First-principles data

With optB88-vdW//rev-vdW-DF2, we obtain for the reaction Ru(tmm)(CO)3* → Ru(CH2C(CH)CH2)(CO)3* + H* on Ru(0001) precovered with 7.5 CO per nm² (1.59 nm² cell, tmm: trimethylenemethane) (remark: the same calculation in rev-vdW-DF2 missed its lab check on clean surfaces' barriers) an activation energy from the adsorbed reactant of 0.49 eV, an E_a,app (from the gas-phase reactant) of -1.84 eV and a ΔE_a,app (covered − clean), with gas-phase reference states of 0.89 eV. Calculations on the dissociation of adsorbed MoBr4 into adsorbed MoBr3 and Br on C2H5-precovered Mo(110) (3.6 C2H5 per nm²) (surface cell area 1.12 nm²) with optB88-vdW//rev-vdW-DF2 (remark: the same calculation in rev-vdW-DF2 missed its lab check on clean surfaces' barriers; an adsorbed state may be short-lived; the saddle has no imaginary mode on a rigid slab; an earlier saddle may be higher; further bonds break past the saddle) yield an activation energy from the adsorbed reactant of 0.18 eV. With r²SCAN+rVV10//rev-vdW-DF2, we obtain for the reaction IrH(CO)4* → Ir(CO)4* + H* on Ir(111) precovered with 5.8 NH per nm² (1.03 nm² cell) (remark: the same calculation in rev-vdW-DF2 missed its lab check on clean surfaces' barriers; the layer rearranges into a higher form than its reference, and a lower one may exist; an adsorbed state may be short-lived) an activation energy from the adsorbed reactant of 0.14 eV. Calculations on the reaction SiH3Cl* → SiH2Cl* + H* on Ni/Si-terminated NiSi(111) precovered with 7.8 Ni per nm² (1.16 nm² cell) with rev-vdW-DF2 (remark: this method missed its lab check on clean surfaces' barriers; an adsorbed state may be short-lived; it may split as it lands; the saddle is mainly another motion than the bond's breaking) yield an activation energy from the adsorbed reactant of 0.00 eV. With rev-vdW-DF2, we obtain for the reaction BCl3* → BCl2* + Cl* on Rh(100) (remark: this method missed its lab check) an activation energy from the adsorbed reactant of 0.05 eV and an E_a,app (from the gas-phase reactant) of -1.58 eV. Calculations on CNH2* → NH2* + C* on Al-terminated NiAl(100) with r²SCAN+rVV10//rev-vdW-DF2 (remark: the same calculation in rev-vdW-DF2 missed its lab check) yield an activation energy from the adsorbed reactant of 0.52 eV. With r²SCAN+rVV10//rev-vdW-DF2, we obtain for SiH2I2* → SiHI2* + H* on I-precovered, Si-terminated CoSi2(111) (6.3 I/nm²) (surface cell area 1.12 nm²) (remark: the same calculation in rev-vdW-DF2 missed its lab check on clean surfaces' barriers; the layer has a lower arrangement that the search missed) an activation energy from the adsorbed reactant of 0.98 eV and an E_a,app (from the gas-phase reactant) of 0.32 eV. With optB88-vdW//rev-vdW-DF2, we obtain for the reaction cyclo[C(CH3)(Si)CHCHCHCH]* → (MeCp)* + Si* on Sc/Si-terminated ScSi(010) (axes c < a < b) (remark: the same calculation in rev-vdW-DF2 missed its lab check) an activation energy from the adsorbed reactant of 0.19 eV. With r²SCAN+rVV10//rev-vdW-DF2, we obtain for the reaction Cu(hfac)(cod)* → Cu(CF3C(O)CC(CF3)O)(cod)* + H* on Al-terminated θ-CuAl2(001) precovered with 15.9 Al per nm² (1.83 nm² cell, cod: 1,5-cyclooctadiene, hfac: hexafluoroacetylacetonate) (remark: the same calculation in rev-vdW-DF2 missed its lab check on clean surfaces' barriers; the surface itself rearranges) an activation energy from the adsorbed reactant of 2.54 eV and an E_a,app (from the gas-phase reactant) of -0.54 eV. With r²SCAN+rVV10//rev-vdW-DF2, we obtain for the elementary step SiH3CH3* → SiH2CH3* + H* on the Si termination of tetragonal MoSi2(112) at 16.9 nm⁻² F precoverage (surface cell area 1.24 nm²) (remark: the same calculation in rev-vdW-DF2 missed its lab check on clean surfaces' barriers; the surface itself rearranges; the layer has a lower arrangement that the search missed; the layer rearranges into a higher form than its reference, and a lower one may exist; may include a further rebuilding of the surface; only an estimate, as no saddle converged) an activation energy from the adsorbed reactant of 1.47 eV. Calculations on the reaction CNH* → NH* + C* on Al-terminated D023-ZrAl3(110) with optB88-vdW//rev-vdW-DF2 (remark: the same calculation in rev-vdW-DF2 missed its lab check) yield an activation energy from the adsorbed reactant of 0.47 eV. Calculations on SiH3Cl* → SiH2Cl* + H* on TaSi2(10-12), Si-terminated, 7.9 CH3O nm⁻² precoverage (surface cell area 1.53 nm²) with rev-vdW-DF2 (remark: this method missed its lab check on clean surfaces' barriers; the surface itself rearranges; an adsorbed state may be short-lived; it may split as it lands; the layer has a lower arrangement that the search missed; the saddle has no imaginary mode on a rigid slab; the search may have missed a lower arrangement of the layer; may include a further rebuilding of the surface; the saddle is mainly another motion than the bond's breaking) yield an activation energy from the adsorbed reactant of 0.31 eV. Calculations on I elimination from adsorbed cyclo[C(CH3)(SiI2)CHCHCHCH] to cyclo[C(CH3)(SiI)CHCHCHCH]* and I* on the ZrSi2(021) surface terminated by Si (axes c < a < b) with rev-vdW-DF2 (remark: this method missed its lab check; the saddle has no imaginary mode on a rigid slab; the barrier may be too low, as DFT didn't follow the whole path) yield an activation energy from the adsorbed reactant of 0.13 eV. Calculations on the reaction Sc(MeCp)3* → Sc(cyclo[C(CH2)CHCHCHCH])(MeCp)2* + H* on Al/Sc-terminated Al3Sc(111) precovered with 6.9 H per nm² (surface cell area 2.03 nm²) with optB88-vdW//rev-vdW-DF2 (remark: the same calculation in rev-vdW-DF2 missed its lab check on clean surfaces' barriers; the surface itself rearranges; the barrier may be too high, as the path starts above the reactants' lowest state; the search may have missed a lower arrangement of the layer) yield an activation energy from the adsorbed reactant of 1.38 eV. With rev-vdW-DF2, we obtain for the reaction CH3CCH* → CH3CC* + H* on Al/Ru-terminated RuAl(110) (remark: this method missed its lab check) an activation energy from the adsorbed reactant of 1.06 eV and an E_a,app (from the gas-phase reactant) of -1.98 eV.